Calculated properties

1. TiSe2Cl2 [P-1]: HLE17 (remark: doubtful) electron effective mass 3.33 m0
2. Ba4PbTeSe4 [#87]: r²SCAN+rVV10 electron effective mass 0.45 m0
3. ordered ZnGe0.5Si0.5Sb2 [#82]: HSE06 electron effective mass 0.15 m0
4. LiCaYF6 [#143]: HSE06 electron effective mass 0.65 m0
5. Rb3I2Cl [Cmcm]: r2SCAN electron effective mass 0.38 m0
6. BaPtS6 [#2]: r2SCAN (remark: doubtful) electron effective mass 0.90 m0
7. Cs4Au2BiSb [#38]: LDA electron effective mass 0.40 m0
8. RbCu2AgTeSe [#8]: PBEsol electron effective mass 0.39 m0
9. MnHfF6 [#148]: AM05 (remark: doubtful) electron effective mass 2.33 m0
10. CdAl4Sb4Te [R3m]: HSE06 (remark: doubtful) electron effective mass 0.18 m0
11. CuZnScSe3 [Cm]: TASK electron effective mass 1.12 m0
12. Pb3Zn2S5 [#166]: HSE06 electron effective mass 0.27 m0
13. KHfF5 [Immm]: SG4 (remark: doubtful) electron effective mass 2.51 m0
14. LiCu3O2 [#3]: r2SCAN electron effective mass 1.18 m0
15. Li2YSbSe4 [#10]: r²SCAN+D3(BJ)-ATM (remark: doubtful) electron effective mass 0.34 m0
16. ordered Mg0.5Cd0.25Zn0.25Se0.5S0.5 [#8]: PBEsol electron effective mass 0.17 m0